Simulation summary

orthorhombic Sr4Au4As3P (Imm2, orthorhombic)
functional: PBEsol
polycrystalline transverse sound velocity: 1.676 km/s
θD from elastic constants: 190.6 K

tetragonal Ca2RuGaN (P4/mmm, tetragonal)
functional: r2SCAN
atomic volume: 18.6 Å^3/atom

tetragonal Cu3SnTe4 (I-42m, tetragonal)
functional: r2SCAN
remark: without LO-TO splitting
highest Γ-point phonon frequency: 181 cm⁻¹

hexagonal Ta3NbV2N6 (P-6, hexagonal)
functional: LDA
DOS near EF (about ±0.4 eV): 0.241 states/eV per atom

chalcopyrite CdGeP2 (I-42d), -1.5% uniaxial strain along [001], other dimensions held
functional: PBEsol
E_strained − E_unstrained: 1.561 meV atom⁻¹
σ (uniaxial, tension positive): -1.516 GPa

rhombohedral ordered Cd0.75Zn0.25Se (R3m, rhombohedral)
functional: BLYP
calculated band gap Eg: 0.55 eV

cubic In4AsBi3 (P-43m, cubic)
functional: r2SCAN
lowest zone-center optical phonon frequency (negative if imaginary): 27.87 cm⁻¹

cubic Ca6ZrSe8 (Fm-3m, cubic), biaxially strained by -1.5% in the (001) plane
functional: r2SCAN
E_strained − E_unstrained: 4.529 meV atom⁻¹
half-trace of the in-plane stress tensor (compression negative): -1.842 GPa